When SiO2 (amorphous) is measured, the electron mass is 0.5 m_e (film, tunnelling effective mass, thermally grown thin oxide, Fowler-Nordheim tunnelling). We ran WC on high cristobalite (SiO2) (at 1.5 GPa) and found that its m_e* is 0.59 m_e.
When Sc2Al3BN6 (space group #8) is calculated with DFT (r2SCAN), the m_e* is 0.81 m_e.